H-terminated Si(100)-(2×1), one H per surface dimer atom, GeCl4 adsorbed, simulation cell cross-section 1.18 nm² / ωB97M-V//r2SCAN+rVV10 (remark: not checked against measurements) / molecular ΔE_ads (negative for binding) -0.44 eV
dissociative electron attachment to gas-phase BCl2 yielding Cl⁻ and BCl / r2SCAN-D4//ωB97X-D3(BJ) (remark: not checked against measurements) / 0 K thermochemical threshold energy 0.33 eV